monoclinic MnPTe3 (C2/m), (001)-plane biaxial strain: -3%
functional: LDA
density of states N(E) averaged over approximately E_F ± 0.2 eV: 0.488 states/eV per atom
maximum local spin moment: 2.195 μ_B

rhombohedral Al3B2P3Sb2 (R3m), under 4 GPa pressure
functional: r2SCAN
remark: doubtful
density of states N(E) averaged over approximately E_F ± 0.2 eV: 0.105 states/eV per atom

Hf2TiN3 (P-3m1), +4.5% biaxial strain in the (0001) plane, other dimensions held
functional: PBE
density of states N(E) averaged over approximately E_F ± 0.2 eV: 0.392 states/eV per atom
E_strain: 75.43 meV per atom
mean biaxial stress (tension positive): 22.41 GPa

tetragonal ZrMoC2 (P4/mmm), (001)-plane biaxial strain: +0.75%
functional: MS2
density of states N(E) averaged over approximately E_F ± 0.2 eV: 0.424 states/eV per atom
average electron speed at the Fermi level: 6.313 10⁵ m/s

SnGe (P63/mmc)
functional: PBEsol
density of states N(E) averaged over approximately E_F ± 0.2 eV: 0.508 states/eV per atom
average electron speed at the Fermi level: 11.01 10⁵ m/s

Ag3Cu3AlSn (Pm), +2.4% biaxial strain in the (001) plane
functional: r2SCAN
density of states N(E) averaged over approximately E_F ± 0.2 eV: 0.264 states/eV per atom

rhombohedral FeCoS2 (R-3m)
functional: LDA
density of states N(E) averaged over approximately E_F ± 0.2 eV: 1.040 states/eV per atom
average electron speed at the Fermi level: 2.032 10⁵ m/s
DOS spin polarization near E_F: -53.98 %
maximum local spin moment: 2.655 μ_B

CsCuI3 (P63/mmc)
functional: PBE
density of states N(E) averaged over approximately E_F ± 0.2 eV: 0.906 states/eV per atom

cubic Pb2NbZrO6 (Fm-3m)
functional: PBEsol
density of states N(E) averaged over approximately E_F ± 0.2 eV: 0.394 states/eV per atom

Ti4InAlO2 (P-6m2), +0.8% biaxial strain in the (10-10) plane
functional: optB88-vdW
density of states N(E) averaged over approximately E_F ± 0.2 eV: 0.685 states/eV per atom

rhombohedral ordered Ta0.6Nb0.4C (R-3m), +1% (0001) biaxial strain, out-of-plane dimension fixed
functional: PBEsol
density of states N(E) averaged over approximately E_F ± 0.2 eV: 0.348 states/eV per atom
E_strain: 5.215 meV per atom
mean biaxial stress (tension positive): 7.572 GPa

monoclinic RuCoNi (P21/m)
functional: vdW-DF2
density of states N(E) averaged over approximately E_F ± 0.2 eV: 1.438 states/eV per atom
DOS spin polarization near E_F: -16.11 %
maximum local spin moment: 1.099 μ_B

trigonal ZrTe2 (P-3m1), under 4 GPa pressure
functional: LDA
density of states N(E) averaged over approximately E_F ± 0.2 eV: 0.364 states/eV per atom
average electron speed at the Fermi level: 5.932 10⁵ m/s

monoclinic W3Re (P2/m), (001)-plane biaxial strain: +2%
functional: PBE
density of states N(E) averaged over approximately E_F ± 0.2 eV: 0.740 states/eV per atom
average electron speed at the Fermi level: 5.815 10⁵ m/s
E_strain: 20.13 meV per atom
mean biaxial stress (tension positive): 9.966 GPa

MoReS2Se2 (P-6m2), +1% biaxial strain in the (0001) plane
functional: PBE+D3(BJ)
density of states N(E) averaged over approximately E_F ± 0.2 eV: 0.445 states/eV per atom
E_strain: 1.861 meV per atom
mean biaxial stress (tension positive): 1.704 GPa

half-Heusler NiMnSb (F-43m)
functional: PBE
density of states N(E) averaged over approximately E_F ± 0.2 eV: 0.240 states/eV per atom
average electron speed at the Fermi level: 8.220 10⁵ m/s
DOS spin polarization near E_F: 94.93 %
maximum local spin moment: 3.540 μ_B
measured: ordered moment = 3.85 μB (half-Heusler, for Mn, spin moment only, XMCD sum rules)

hexagonal VWP2Cl2 (P-6m2)
functional: LDA
remark: doubtful: the k-mesh, or the interpolation on it, may be too coarse
density of states N(E) averaged over approximately E_F ± 0.2 eV: 0.694 states/eV per atom

orthorhombic Mn2FeCo (Pmmm)
functional: r2SCAN
density of states N(E) averaged over approximately E_F ± 0.2 eV: 0.492 states/eV per atom
average electron speed at the Fermi level: 2.895 10⁵ m/s
DOS spin polarization near E_F: 62.51 %
maximum local spin moment: 2.832 μ_B

tetragonal Ag6InSi (P4/mmm)
functional: LDA
density of states N(E) averaged over approximately E_F ± 0.2 eV: 0.266 states/eV per atom

tetragonal Mg6GaSn (P4/mmm)
functional: PBE
density of states N(E) averaged over approximately E_F ± 0.2 eV: 0.423 states/eV per atom

hexagonal Ti2PSn (P63/mmc)
functional: rSCAN
density of states N(E) averaged over approximately E_F ± 0.2 eV: 0.783 states/eV per atom

ZrHf3N4 (R-3m), on the lattice of ZrTi3N4
functional: PBE
density of states N(E) averaged over approximately E_F ± 0.2 eV: 0.262 states/eV per atom

Ti3Co3Ge2Si (P-62m), +1% biaxial strain in the (0001) plane
functional: PW91
remark: doubtful: the average over energy may be far from the value at the Fermi level itself, and can even change the other way
density of states N(E) averaged over approximately E_F ± 0.2 eV: 0.880 states/eV per atom

hexagonal MnFeAs (P-62m), (0001)-plane biaxial strain: -2%
functional: PBEsol
density of states N(E) averaged over approximately E_F ± 0.2 eV: 0.543 states/eV per atom
DOS spin polarization near E_F: -55.48 %
maximum local spin moment: 2.963 μ_B
measured: unstrained MnFeAs (P4/nmm): ordered moment = 3.6 μB (for Mn, neutron diffraction)